Calculated properties

| compound | space group | functional | result |
|---|---|---|---|
| Ra2YbAmO6 | Fm-3m | DFT-r2SCAN | volume magnetization μ0M 0.071 T |
| SrAgO2 | P4/mmm | DFT-r2SCAN | principal component of the electric field gradient at the silver site 11.3 ×10²¹ V/m²; η of the EFG at Ag 0.00; principal component of the electric field gradient at the strontium site -0.51 ×10²¹ V/m²; η of the EFG at Sr 0.00; absolute value of the nuclear quadrupole coupling constant of strontium 3.74 MHz; highest Sr NQR frequency 0.623 MHz |